First-principles data

Q: What does transition-state theory on rev-vdW-DF2//r²SCAN+rVV10 give for the reaction MoCl5 → MoCl4* + Cl* at a full inhibitor layer of diethyl disulfide (bound by Et2S2 → 2 C2H5S*; 2.8 per nm²) on bare TiN(100) (1.78 nm² cell, gas at 10 Pa) (remark: not checked against measurements; from a constrained structure, not a true saddle; its electronic state is in doubt; other bonds change too; the adsorbed precursor is ionized, so this holds only at about one per cell; the product can fall back, so it assumes a further step that takes 1 s; the top may be a constrained point on the way into the layer; with estimated vibrations)?
A: The log10 of the net rate per site in s⁻¹, ignoring competing reactions (250 °C) is -2.7, the log10 of the net rate per site in s⁻¹, ignoring competing reactions (400 °C) is -5.5 and the log10 of the net rate per site in s⁻¹, ignoring competing reactions (550 °C) is -7.2.

Q: What does transition-state theory on rev-vdW-DF2//r²SCAN+rVV10 give for the reaction [C6H6N]* + HfCl4 → Cl* + [C6H6N]HfCl3* at a full inhibitor layer of aniline (bound by aniline → C6H6N* + ½ H2; 3.5 per nm²), less one molecule per cell, on O-precovered W(110) (θ = 0.5 ML, threefold hollows, 2×1 structure) (A = 1.70 nm², P = 10 Pa) (remark: not checked against measurements; from a constrained structure, not a true saddle; with estimated vibrations)?
A: The Arrhenius activation energy of the reaction from the adsorbed state (250 °C) is 0.35 eV, the log10 of the rate constant of the reaction from the adsorbed state in s⁻¹ (250 °C) is 9.7 and the log10 of the forward rate per site in s⁻¹, ignoring the reverse reaction (250 °C) is 1.5.